Simulation summary

| crystal | case | functional | remark | result |
|---|---|---|---|---|
| amorphous In-Ga-Zn oxide (In:Ga:Zn = 1:4:1) | Zn atom (neighbours O at 1.95, 2.02, 2.03, 2.10 and 2.33 Å; nearest metal Ga at 2.80 Å), defect-free, quenched sample 2 | DFT-r2SCAN | not checked against measurements; a learned potential made the glass | initial-state Zn 1s binding-energy shift (relative to its element's mean in the defect-free film) 0.08 eV |
| a-GaZnO (Ga:Zn = 1:5) | Zn atom (bonded to 3 O; to 4 O without the defect; 1.70 Å from the defect) at an O vacancy (charge 0; the missing O was bonded to 4 Zn; nearest metals Zn at 1.6 Å, Zn at 1.7 Å, Zn at 1.7 Å, Zn at 1.9 Å and Zn at 3.7 Å) | DFT-r2SCAN | not checked against measurements; a learned potential made the glass; with the core hole its sign may differ | initial-state Zn 1s binding-energy shift (relative to its element's mean in the defect-free film) 1.20 eV; initial-state Zn 1s binding-energy shift (relative to the same atom without the defect) 0.93 eV |
| non-crystalline InGaZnO₄ formed by cooling at 270 kelvin per picosecond | Zn atom (bonded to 5 O; 2.48 Å from the defect) at interstitial H (charge +1; as a hydroxyl; nearest metals Zn at 2.5 Å, Ga at 2.6 Å, In at 2.6 Å, Zn at 2.9 Å and In at 3.1 Å) | DFT-r2SCAN | not checked against measurements; a learned potential made the glass; without the cell's charged background, about 0.2 eV higher per unit of positive charge; with the core hole its sign may differ | initial-state Zn 1s binding-energy shift (relative to its element's mean in the defect-free film) -0.11 eV; initial-state Zn 1s binding-energy shift (relative to the same atom without the defect) 0.03 eV |
| amorphous Ga-Zn oxide (Ga:Zn = 1:2) | Zn atom (bonded to 4 O; 3.72 Å from the defect) at an O vacancy (charge +2; the missing O was bonded to 4 Zn; nearest metals Zn at 2.2 Å, Zn at 2.6 Å, Zn at 3.0 Å, Ga at 3.1 Å and Zn at 3.2 Å) | DFT-r2SCAN | not checked against measurements; a learned potential made the glass; without the cell's charged background, about 0.2 eV higher per unit of positive charge; with the core hole its sign may differ | initial-state Zn 1s binding-energy shift (relative to its element's mean in the defect-free film) -0.10 eV; initial-state Zn 1s binding-energy shift (relative to the same atom without the defect) -0.02 eV |
| a-InZnO (In:Zn = 2:1) | Zn atom (bonded to 4 O; to 5 O without the defect; 2.29 Å from the defect) at an O vacancy holding two H (charge 0; as two H on metals; the missing O was bonded to 2 In and 2 Zn; nearest metals In at 2.1 Å, Zn at 2.2 Å, Zn at 2.3 Å, In at 2.3 Å and Zn at 3.3 Å) | DFT-r2SCAN | not checked against measurements; a learned potential made the glass; with the core hole its sign may differ | initial-state Zn 1s binding-energy shift (relative to its element's mean in the defect-free film) -0.08 eV; initial-state Zn 1s binding-energy shift (relative to the same atom without the defect) 0.39 eV |
| amorphous multicomponent oxide with In, Ga and Zn cations in a mole ratio of 1:1:4 | Zn atom (bonded to 4 O; 2.55 Å from the defect) at an O vacancy holding one H (charge +1; as H on metal; the missing O was bonded to 4 Zn; nearest metals Zn at 2.1 Å, Zn at 2.3 Å, Zn at 2.4 Å, Zn at 2.6 Å and Zn at 3.3 Å) | DFT-r2SCAN | not checked against measurements; a learned potential made the glass; includes a lasting rearrangement of the glass; without the cell's charged background, about 0.2 eV higher per unit of positive charge; with the core hole its sign may differ | initial-state Zn 1s binding-energy shift (relative to its element's mean in the defect-free film) 0.17 eV; initial-state Zn 1s binding-energy shift (relative to the same atom without the defect) 0.34 eV |
| amorphous In-Ga-Zn oxide (In:Ga:Zn = 1:2:1) | Zn atom (bonded to 5 O; to 4 O without the defect; 3.97 Å from the defect) at an O vacancy holding one H (charge -1; as H on metal; the missing O was bonded to 3 Ga; nearest metals Ga at 1.4 Å, Zn at 2.0 Å, Ga at 2.3 Å, Zn at 3.0 Å and Ga at 3.2 Å) | DFT-r2SCAN | not checked against measurements; a learned potential made the glass; metals trap two of the electrons, and in HSE06 such forms are almost never as stable as charge +1; without the cell's charged background, about 0.2 eV higher per unit of positive charge; with the core hole its sign may differ | initial-state Zn 1s binding-energy shift (relative to its element's mean in the defect-free film) -0.58 eV; initial-state Zn 1s binding-energy shift (relative to the same atom without the defect) -0.68 eV |
| amorphous multicomponent oxide with In, Ga and Zn cations in a mole ratio of 4:2:3 | Zn atom (bonded to 4 O; 2.97 Å from the defect) at an O vacancy (charge +2; the missing O was bonded to 1 In, 1 Ga and 1 Zn; nearest metals Zn at 2.1 Å, Ga at 2.4 Å, In at 2.5 Å, In at 3.0 Å and Zn at 3.0 Å) | DFT-r2SCAN | not checked against measurements; a learned potential made the glass; without the cell's charged background, about 0.2 eV higher per unit of positive charge; with the core hole its sign may differ | initial-state Zn 1s binding-energy shift (relative to its element's mean in the defect-free film) 0.32 eV; initial-state Zn 1s binding-energy shift (relative to the same atom without the defect) 0.29 eV |